{"compound": "diamond-cubic Ge", "space_group": "Fd3̄m", "system": "nearest-neighbor S_Ge–v_Ge pair, at the measured lattice, charge -1, spin 1/2, about Cs symmetry, nucleus: Ge with 4 Ge at 2.46 to 2.53 Å, 2.53 Å from the atom with the most spin, mean of 2 alike", "method": "HSE06", "remark": "probably depends on the cell's size; sensitive to the k-mesh; the isotropic part lacks core polarization", "a_iso(⁷³Ge) [MHz]": -28.7, "⁷³Ge axial hyperfine parameter b (defined by A∥ = a + 2b) [MHz]": -3.54}